First-principles data

formula & space group & functional & net magnetization [μ_B/atom] \\
\hline
BaCu$_{2}$GeO$_{4}$ & I4$_{1}$/acd, #142 & r2SCAN+U & 0.00 \\
PbW$_{4}$O$_{12}$ & Im-3m, #229 & r2SCAN & 0.00 \\
Rb$_{4}$ZnP$_{2}$ & R-3m, #166 & HSE06 & 0.00 \\
TiVTc$_{2}$ & Fm-3m, #225 & r2SCAN & 0.00 \\